| Formula | System | Functional | Remark | Intensity-weighted band center in the harmonic approximation [cm⁻¹] | ω_harm (D in place of H) [cm⁻¹] |
|---|---|---|---|---|---|
| α-cristobalite SiO2(101) with 4.9 single silanols per nm² | band of the Si-O stretch of OH bonded to Hf and Si (mixed with the torsion of OH bonded to Si; 2 modes per cell) at the reacting site before the step Hf-O-H* + SiH3(NiPr2) → Hf-O-SiH3* + HNiPr2 (earlier: HfCl4 binds at O-H and loses Cl as HCl, then H2O replaces the grafted group's Cl with OH, releasing HCl (three times)), 1.6 nm² cell | r2SCAN+rVV10 | such values missed their lab check in r2SCAN+rVV10 | 843 | 720 |